compound; space group; case; theory; computed minimum direct energy gap [eV]
cubic BiLi3; Fm-3m; -1.5% uniaxial strain along [111]; PBEsol0; 2.277